{"formula": "ZnNb₃", "sg": "Pm-3n", "xc": "SOGGA", "density of states N(E) averaged over approximately EF ± 0.4 eV [states/eV per atom]": 1.284}
{"formula": "RuY₂Ca(110) surface", "sg": "P4/mmm", "case": "9.6 Å thin film", "xc": "DFT-PBEsol", "density of states N(E) averaged over approximately EF ± 0.2 eV [states/eV per atom]": 0.975}
{"formula": "AlGaNAs", "sg": "Pmn2₁", "xc": "r²SCAN+D4", "volume per atom [Å3/atom]": 15}
{"formula": "Cr3Ge", "sg": "Pm-3n", "case": "Si substituting for Ge, 1 in 8", "xc": "DFT-r2SCAN", "density of states N(E) averaged over approximately EF ± 0.4 eV [states/eV per atom]": 0.708}
{"formula": "AlMnV₄(110) surface", "sg": "P4/mmm", "case": "4.2 Å thin film", "xc": "PET-OMat-S (machine-learned potential)", "specific surface energy [J/m2]": 2.3}
{"formula": "CaYS2", "case": "(110) film, about 11 Å thick ({100} on the underlying cubic axes), with Sr for the outermost Ca", "xc": "AM05", "density of states N(E) averaged over approximately EF ± 0.2 eV [states/eV per atom]": 0.279}
{"formula": "Ge₃SSeTe", "sg": "P1", "case": "neutral germanium vacancy (next to 2 S, 3 Se and 1 Te), vs. pure elements, 36 atoms/cell", "xc": "PET-OMAD-S (machine-learned potential)", "E_f [eV]": 0.1}
{"formula": "Ga₄Ir₅Nb(110) surface", "sg": "P4/mmm", "case": "8.3 Å thin film", "xc": "DFT-PBEsol", "remark": "doubtful", "density of states N(E) averaged over approximately EF ± 0.2 eV [states/eV per atom]": 0.600}
{"formula": "TaVPt4Ni2", "sg": "C222", "xc": "DFT-r2SCAN", "ρ_calc [g/cm^3]": 16.66, "average nearest-neighbor distance ⟨dNN⟩ [angstrom]": 2.659, "mean nearest-neighbour (NN) distance of tantalum for a coordination number of 12 [angstrom]": 2.717, "mean nearest-neighbour (NN) distance of vanadium for a coordination number of 12 [angstrom]": 2.705}
{"formula": "Sn₂BaTe₃(010) surface", "sg": "C2/c", "case": "9.9 Å thin film", "xc": "DFT-HSE06", "EA [eV]": 3.2}
{"formula": "Mg4Ag3", "sg": "R-3", "case": "neutral Ag-on-Mg antisite (next to 6 Ag and 2 Mg), 28-atom cell", "xc": "vdW-DF-cx", "remark": "doubtful", "density of states N(E) averaged over approximately EF ± 0.4 eV [states/eV per atom]": 0.309}
{"formula": "ZnAu₂Y₃(110) surface", "sg": "P4/mmm", "case": "7.5 Å thin film", "xc": "r²SCAN+SOC", "calculated energy band gap [eV]": 0.0}
{"formula": "BiGaNi₂Hf₂", "sg": "I-42d", "xc": "DFT-r2SCAN", "a [angstrom]": 6.040, "unit-cell parameter c [angstrom]": 12.02, "ρ_calc [g/cm^3]": 11.40, "average nearest-neighbor distance ⟨dNN⟩ [angstrom]": 2.550, "separation of the closest pair of atoms [angstrom]": 2.519}
{"formula": "V5W11", "sg": "P4/mmm", "case": "neutral W vacancy (site 1 of 4), 32-atom cell, W-rich", "xc": "DFT-PBEsol", "E_f [eV]": 4.3}
{"formula": "Cd2SSe", "sg": "R3m", "case": "neutral Se vacancy (site 1 of 4), 48-atom cell, from the pure elements", "xc": "r²SCAN+rVV10", "remark": "doubtful: it includes the strain energy of another functional's geometry", "E_f [eV]": 3.0}
{"formula": "GaInLi₂S₄", "sg": "I-4", "xc": "DFT (LDA)", "calculated largest gap near EF [eV]": 2.402, "calculated electronic gap between occupied and empty levels [eV]": 2.402}